[DFT-HSE06] BaZn2Al3 (space group P6/mmm, hexagonal): DOS within ~0.2 eV of EF = 0.402 states/eV per atom
[GLLB-SC] NbTe2Br2 (space group P-1, triclinic), +4.5% biaxial (001) strain at constant perpendicular cell length: calculated Eg = 1.1 eV
[MACE-MPA-0 (machine-learned potential)] Sr6As3ICl2 (space group C2/m): ΔHf = -1.6 eV atom⁻¹
[rev-vdW-DF2] Ta2W4Mo (space group R-3m), +1.6% uniaxial strain along [0001]: average volume per atom = 16 Å³ per atom
[DFT-HSE06] InAlGa2O6 (space group Cm, monoclinic): highest Γ-point phonon frequency of the simulation cell = 760.3 cm-1, InAl3O6–InGa3O6 mixing energy (Cm endmembers as reference) = 4.893 meV atom⁻¹
[vdW-DF-cx] ordered Mg0.25Zn0.75O (space group Cmmm, orthorhombic), -0.8% [100] uniaxial strain: average volume per atom = 10 Å³ per atom
[DD-RSH-CAM] ZrTeS4 (space group P2/m, monoclinic): calculated Eg = 1.5 eV
[r2SCAN+D3(BJ)] PtSeSO8 (space group Cm, monoclinic), under biaxial strain of -0.8% in the (010) plane (remark: without LO-TO splitting): highest-frequency Γ mode without LO–TO splitting = 1349 cm-1
[DFT-HSE06] IrPt3 (space group Pm-3m, cubic): calculated Eg = 0.0 eV
[optB86b-vdW] Sr3Ag2Mg2P4 (space group P-3m1), +2% biaxial strain in the (10-10) plane, other dimensions held: calculated Eg = 0.3 eV
[DFT-PBEsol] antifluorite dilithium oxide: lowest zone-center optical phonon frequency (negative if imaginary) = 447.0 cm-1, mean κ_lat (T = 300 K) = 19.73 W/(m·K), average κL at 300 K (isotopically pure) = 20.34 W/(m·K)
[DFT-r2SCAN] V4GaGe (space group P4/mmm): lattice constant a = 3.153 Å, lattice parameter c = 8.196 Å, ρ = 7.055 g/cc, mean nearest-neighbour distance = 2.582 Å, min. V–1NN distance = 2.548 Å, longest center-to-vertex distance in the V coordination polyhedron = 3.153 Å
[PET-OMAD-S (machine-learned potential)] GaAl3N4 (space group I-42m): elastic stiffness constant C44 = 157.3 GPa, Voigt-Reuss-Hill Poisson ratio ν_VRH = 0.258, empirical Vickers hardness estimate = 16.68 GPa, longitudinal sound velocity vl (polycrystalline) = 9.196 km/s, isotropic aggregate VS = 5.253 km/s, θD^el = 788.3 K
[DFT-r2SCAN] wurtzite-stannite CZSiS, uniaxial strain ∥ [001]: +2.25%, transverse dimensions constant: E_strained − E_unstrained = 4.818 meV atom⁻¹, uniaxial stress (+ tensile, − compressive) = 3.767 GPa
[MACE-MPA-0 (machine-learned potential)] MgZrNi4 (space group F-43m, cubic): longitudinal sound velocity vl (polycrystalline) = 5.915 km/s, isotropic aggregate VS = 3.192 km/s, θD^el = 445.4 K
[DFT-PBEsol] HfSiC2 (space group Pmc21), -3.6% biaxial strain in the (001) plane: lowest zone-center optical phonon frequency (negative if imaginary) = 64.52 cm-1
[DFT-PBEsol] CaIrGaZn (space group R3m, rhombohedral): B0 = 72 GPa
[r2SCAN+D3(BJ)] LuSbI6 (space group C2, monoclinic): min. Lu–1NN distance = 2.971 Å, longest center-to-vertex distance in the Lu coordination polyhedron = 2.976 Å
[RPA@r2SCAN] ordered Mg0.5Hg0.5S (space group P3m1, trigonal): ΔHf = -1.0 eV atom⁻¹
[HSEsol] Zr3TiO8 (space group P-43m), +1.6% biaxial strain in the (001) plane: calculated Eg (direct) = 5.024 eV
[DFT (LDA)] HfZr2TaN4 (space group P2/m, monoclinic): DOS within ~0.2 eV of EF = 0.353 states/eV per atom
[DFT-r2SCAN] Gd3GaC (space group Pm-3m, cubic): DOS within ~0.2 eV of EF = 0.455 states/eV per atom, spin polarization near EF = -28.36 %, max. atomic spin moment ms = 6.827 μB
[rigid-ion Morse (force field)] SrCaO2 (space group P4/mmm), at 4 GPa (remark: without LO-TO splitting): highest-frequency Γ mode without LO–TO splitting = 523 cm-1
[WC] LiZrRhPb (space group F-43m, cubic) (remark: doubtful): direction-averaged hole mass mh (harmonic mean) = 0.925 m0